r2SCAN run on TaNaO₂ (R3m) finished: enthalpy of formation = -2.4 eV per atom
perturbation theory (r2SCAN) run on Pb₄S₇ (C2), temperature: 300, bands: hse06, carriers: holes, doping: 19 finished: clamped-ion permittivity ε∞ used for AMSET transport calculations = 9.5